Computed values

Q: What does SevenNet-0 (machine-learned potential) give for ordered V<sub>3</sub>Al<sub>0.5</sub>Ga<sub>0.5</sub> (P-4m2, No. 115)?
A: The mean atomic volume is 13.8 Å3/atom.

Task: estimate the optB86b-vdW result for Ar (Fm-3m) (at 4.5 GPa).
Answer: mean atomic volume 25.4 Å3/atom

Task: estimate the GGA-PBEsol result for TiMo<sub>2</sub>Si<sub>3</sub>C<sub>6</sub> (P3m1, No. 156).
Answer: mean atomic volume 11.4 Å3/atom

Q: What does GGA-PBEsol give for Ag<sub>2</sub>Cu<sub>3</sub>In<sub>5</sub> (P3m1, No. 156)?
A: The mean atomic volume is 19.1 Å3/atom.